First-principles data

Crystal; Space group; System; Functional; Result
cesium yttrium vanadium oxide CsYV2O7; R3m, no. 160; temperature: 300; PET-OMat, anharmonic (SCPH) (on a structure that the potential relaxed and DFT didn't); "lowest static frequency in the superlattice at 300 K by SCPH in a learned potential 24 cm⁻¹; static frequency of the softest mode that doubles the cell at 300 K by SCPH in a learned potential 24 cm⁻¹; anharmonicity σ at 300 K by SCPH in a learned potential 0.26; vibrational free energy at 300 K by SCPH in a learned potential 20.6 meV per atom; temperature from which it is stable by SCPH in a learned potential 20 K"
europium yttrium titanium oxide EuYTiO5; P2_1/m, no. 11; temperature: 300; PET-OMat, anharmonic (SCPH), on a structure that the potential relaxed and DFT didn't; "lowest static frequency in the superlattice at 300 K by SCPH in a learned potential 41 cm⁻¹; static frequency of the softest mode that doubles the cell at 300 K by SCPH in a learned potential 41 cm⁻¹; anharmonicity σ, with zero-point motion, at 300 K by SCPH in a learned potential 0.23; vibrational free energy at 300 K by SCPH in a learned potential 29.8 meV per atom; temperature from which it is stable by SCPH in a learned potential 0.0 K"
Li2BaSiSe4; Ama2; temperature: 300; PET-OMAD, anharmonic (SCPH), on a structure that the potential relaxed and DFT didn't; "lowest static frequency in the superlattice at 300 K by SCPH in a learned potential 27 cm⁻¹; static frequency of the softest mode that doubles the cell at 300 K by SCPH in a learned potential 28 cm⁻¹; anharmonicity σ, with zero-point motion, at 300 K by SCPH in a learned potential 0.24; vibrational free energy at 300 K by SCPH in a learned potential -19.4 meV per atom; temperature from which it is stable by SCPH in a learned potential 0.0 K; anharmonicity σ, without zero-point motion, at 300 K by SCPH in a learned potential 0.23"